We ran r2SCAN+U on WO2F in Pc and found that its C11 is 97.6 GPa, its C12 is 49.2 GPa, its C13 is 1.5 GPa, its C22 is 98.5 GPa, its C23 is -5.1 GPa and its C33 is 462 GPa. We ran r2SCAN on MgZrInGa in Pmmm and found that its C11 is 167 GPa, its C12 is 52.2 GPa, its C13 is 56.8 GPa, its C22 is 155 GPa, its C23 is 36.7 GPa and its C33 is 159 GPa.